First-principles data

compound, space group, method, computed electronic band gap [eV], measured
CaBiO₂I, I4mm, HSE06, 2.96, -
SrTcCoSi2, P4/nmm, r2SCAN, 0.00, -
CsAgCl₂, Cmce, HSE06, 3.86, "CsAgCl2 (Cmcm): optical gap = 4.38 eV (powder, indirect, microcrystals grown with NaCl additive (Na/Ag = 0.5), Tauc plot)"
K2ZrS3, P21/m, HSE06, 2.36, -